Computed values

Compound, Symmetry, Case, Functional, Remark, Result
trigonal Zn4Cd2Se3Te3, P3m1, -, r2SCAN, -, volume 27.6 Å³ per atom
rhombohedral CdCa2SeO6, R-3, -, SCAN+rVV10, -, conduction-band effective mass 0.48 m_0
tetragonal ordered TaSi0.75Ge0.25S, I-42m, -, rVV10, -, incompressibility 121 GPa
tetragonal GaCuNi2, P4/mmm, -, r2SCAN+SOC, doubtful, Fermi velocity averaged over the Fermi surface 3.960 10⁵ m/s
trigonal Ir2Ru, P-3m1, -, r2SCAN, -, (ρλ)_ab 3.785 10⁻¹⁶ Ω m²; ρλ along the c-axis 5.036 10⁻¹⁶ Ω m²
SrPdF6, Fm-3m, -, SevenNet-l3i5 (machine-learned potential), -, enthalpy of formation -2.29 eV atom⁻¹
monoclinic ordered Ta0.75Nb0.25As0.25P0.75, Cm, -, PET-OMat-S (machine-learned potential), -, enthalpy of formation -0.84 eV atom⁻¹
orthorhombic Sc3SeO2, Immm, -, HISS+SOC, -, volume 14.0 Å³ per atom
trigonal SnHf2S2Se4, P3m1, "biaxial ε∥ = -3%, (0001) plane", r2SCAN+D3(BJ), -, lattice strain Δd/d0 of the (0001) planes 1.508 %
monoclinic ordered CaHf0.5Zr0.5Sb2, P2/m, -, r2SCAN, without LO-TO splitting, top zone-centre optical mode 201 cm-1
monoclinic VTe4, C2/c, -, TM, -, mean density of states in a window of roughly ±0.4 eV centred on EF 0.338 states/eV per atom; spin polarisation near the Fermi level 10.36 %; maximum local spin moment 1.287 μ_B
epsilon-Ag3Sn, Pmmn, +2% biaxial strain in the (001) plane, r2SCAN, -, longest Ag–X distance (X = first-shell neighbor) 3.071 Å; lattice strain Δd/d0 of the (001) planes -2.235 %
trigonal AlSc2N3, P-3m1, "biaxial ε∥ = -0.5%, (0001) plane", GW (G₀W₀@HSE06), -, computed Eg^dir 3.350 eV
cubic ordered Zr0.5Ti0.5Zn2, F-43m, "biaxial ε∥ = +0.75%, (001) plane", PBEsol, -, mean density of states in a window of roughly ±0.2 eV centred on EF 0.720 states/eV per atom; spin polarisation near the Fermi level -28.65 %; maximum local spin moment 1.112 μ_B; elastic strain energy 1.181 meV atom⁻¹; average in-plane stress (tensile positive) 1.634 GPa
AgAlSnS4, I-4, -0.8% biaxial strain in the (001) plane, PET-OMat-S (machine-learned potential), -, volume 24.6 Å³ per atom
rhombohedral Zr2GeC, R3m, lattice parameters set to Ti2GeC values, PBEsol, -, lowest zone-centre optic mode frequency (negative when imaginary) 162.3 cm-1